DFT results

compound, symmetry, system, method, "near-Fermi-level density of states (DOS, window half-width ≈ 0.4 eV) [states/eV per atom]"
TaNbW2S8, P-6m2, "Sb substituting for S (site 2 of 4), 1 in 24", v2-sregTM, 0.508